| compound | space group | case | functional | remark | result |
|---|---|---|---|---|---|
| Ga3AlBSb5 | R3m | - | PET-OMAD-S (machine-learned potential) | - | lowest Γ-point phonon frequency excluding acoustic modes (imaginary reported as negative) 32.48 cm⁻¹ |
| VZnCd2Sn3 | C2/m | - | hybrid DFT (HSE06) | not the ground state | computed band gap 0.00 eV |
| monoclinic C₆H₈N₈O₈ | C2/m | 1.5 GPa | HSE06+D3 | - | effective mass of electrons 1.39 m_0 |
| tetragonal HfTaCoSi₂ | I-4m2 | - | PBEsol+DMFT | - | largest paramagnetic-state d-shell local moment at long times 0.626 μB; max. d-shell μ_inst 1.522 μB; quasiparticle mass enhancement 1.496 |
| InVO4 | Cmcm | at 10 GPa | BLYP | - | computed minimum direct energy gap 2.780 eV |
| In3BN2P2 | P3m1 | - | DFT (LDA) | - | electronic DOS in a window of about ±0.2 eV centered on the Fermi energy 0.097 states/eV per atom |
| tetragonal Fe₅GaAl₄ | P4/mmm | - | DFT (PBEsol) | - | E_form -0.32 eV/atom |
| orthorhombic Pd₄Ag₅ | Immm | +1.5% isotropic strain within the (100) plane | DFT (PBEsol) | - | cell volume per atom 15.9 Å³/atom |
| orthorhombic NdNi₄Cu | Cmmm | -0.75% isotropic strain within the (001) plane | DFT (PBEsol) | - | lattice constant a 4.790 angstrom; cell length b 8.406 angstrom; c-axis lattice parameter 3.968 angstrom; crystal density 9.198 g/cm3; mean NN distance 2.461 angstrom; d_max from Nd to its first coordination shell 3.128 angstrom |
| tetragonal Cs₂Rb₂Mg₄Sb₃As | I4mm | using the Cs₂K₂Mg₄Sb₃As cell parameters | DFT (PBEsol) | - | elastic stiffness c13 14.19 GPa; elastic stiffness c33 30.71 GPa; elastic stiffness c44 8.51 GPa; polycrystalline Poisson's ratio ν (Hill average) 0.255; polycrystalline longitudinal sound velocity 3.147 km/s; S-wave velocity of the polycrystalline material 1.803 km/s |
| CdSn3Se2Te2 | R3m | - | DFT (r2SCAN) | - | cell volume per atom 28.8 Å³/atom |
| tetragonal LiAlSe₂ | I-42d | - | SCAN | - | effective mass of electrons 0.40 m_0 |
| tetragonal Mo₃Si₂ | P4/mbm | - | PET-OMat-S (machine-learned potential) | - | cell volume per atom 14.5 Å³/atom |
| rhombohedral Bi₂S₂Se | R-3m | - | PET-OMAD-S+D3(BJ) (machine-learned potential) | - | lowest Γ-point phonon frequency excluding acoustic modes (imaginary reported as negative) 46.26 cm⁻¹ |
| orthorhombic CuAg₅ | Cmmm | -3% isotropic strain within the (001) plane | SevenNet-l3i5 (machine-learned potential) | - | elastic strain energy 8.715 meV per atom; average in-plane stress (tensile positive) -2.979 GPa |
| monoclinic Mo₃WS₁₂ | Cm | - | r²SCAN+rVV10 | - | harmonic average of the effective mass of holes over crystal directions 0.791 m_0; median photon energy of the optical transitions 3.247 eV |
| tetragonal Lu₂IrCo | P4/mmm | 10 GPa | MS-PBEl | - | net magnetic moment μ 0.16 Bohr magnetons per atom |
| V6RuCo | Pm-3 | +1% uniaxial strain along [001] | PET-OMat-S (machine-learned potential) | - | cell volume per atom 13.2 Å³/atom |
| Co6PtGe4 | P3m1 | +1.5% biaxial strain in the (0001) plane | DFT (r2SCAN) | doubtful | elastic strain energy 5.357 meV per atom; average in-plane stress (tensile positive) 4.040 GPa |
| tetragonal Ti₅WZn₂ | I4/mmm | - | r²SCAN+SOC | - | electronic DOS in a window of about ±0.2 eV centered on the Fermi energy 1.272 states/eV per atom |
| tetragonal YSc₂InC | P4/mmm | - | SevenNet-0 (machine-learned potential) | - | E_form -0.65 eV/atom |
| tetragonal Sr₃Tl | P4/mmm | - | HSE12s | - | avg. Fermi velocity v_F 4.157 10⁵ m/s |
| orthorhombic BaBi₂S₄ | Cmcm | using the SrBi₂S₄ cell parameters | DFT (r2SCAN) | doubtful | k (589 nm) 0.313 |
| monoclinic HfZr₂SnTe₈ | P2/m | - | rVV10 | - | electronic DOS in a window of about ±0.4 eV centered on the Fermi energy 0.406 states/eV per atom; Hill shear modulus 14.68 GPa; Hill Young's modulus E_H 37.73 GPa; polycrystalline Poisson's ratio ν (Hill average) 0.286 |